DFT results

With DFT-r2SCAN, we obtain for the Σ3 (110) twist grain boundary in CsCl-type NiAl a d_min(Al-Al) of 2.62 angstrom, a nearest-neighbor Al-Ni distance (shortest) of 2.40 angstrom and a d_min(Ni-Ni) of 2.50 angstrom.